First-principles data

Task: estimate the r2SCAN result for ScGeNbO6 (space group P-1).
Answer: formation enthalpy -2.81 eV/atom

Task: estimate the r2SCAN+rVV10 result for WN2O7 (space group P21, monoclinic).
Answer: formation enthalpy -0.98 eV/atom

Q: What does r2SCAN give for PtGa2Sn2 (space group C2/c, monoclinic) (no spin)?
A: The formation enthalpy is -0.27 eV/atom.

Task: estimate the r2SCAN result for Nb5Sn3 (space group I4/mcm, tetragonal).
Answer: formation enthalpy -0.19 eV/atom

Q: What does r2SCAN give for ZnFe2S4 (space group I-42m, tetragonal)?
A: The formation enthalpy is -0.61 eV/atom.

Task: estimate the r2SCAN+rVV10 result for CuMnOSe (space group P63mc, hexagonal).
Answer: formation enthalpy -0.93 eV/atom

Q: What does PBEsol give for YFe2Al2C (space group P4/mmm)?
A: The formation enthalpy is -0.38 eV/atom.

Task: estimate the r2SCAN+rVV10 result for Cu2ZnAs2 (space group P-421m, tetragonal).
Answer: formation enthalpy -0.01 eV/atom

Task: estimate the HSE06 result for CuCoO2 delafossite.
Answer: formation enthalpy -1.08 eV/atom

Q: What does r2SCAN+U give for SrTiO2 (space group P4/nmm, tetragonal)?
A: The formation enthalpy is -2.86 eV/atom.

Task: estimate the r2SCAN+rVV10 result for Cu2Pd3Te4 (space group P21/c, monoclinic).
Answer: formation enthalpy -0.22 eV/atom

Q: What does r2SCAN give for rock-salt YN (space group Fm-3m) (no spin)?
A: The formation enthalpy is -1.96 eV/atom.
Experimentally, YN (fcc, Fm-3m) has a formation enthalpy of -71.5 kcal/mol (298 K).

Task: estimate the r2SCAN+rVV10 result for ScMoSbO6 (space group P21, monoclinic).
Answer: formation enthalpy -2.46 eV/atom

Task: estimate the r2SCAN+U result for La2NiO5 (space group Cm, monoclinic).
Answer: formation enthalpy -2.69 eV/atom

Task: estimate the r2SCAN result for Li5N (space group C2/c).
Answer: formation enthalpy -0.26 eV/atom

Q: What does r2SCAN give for Cu2Mg2ZnO5 (space group C2/m, monoclinic)?
A: The formation enthalpy is -1.76 eV/atom.